{"compound": "Ni3Be2Si2", "space_group": "R3m", "method": "r2SCAN", "net magnetic moment [μB/atom]": 0.00}
{"compound": "spinel dilithium molybdate(1 0 0) surface", "method": "PBEsol", "surface energy [J/m2]": 0.40}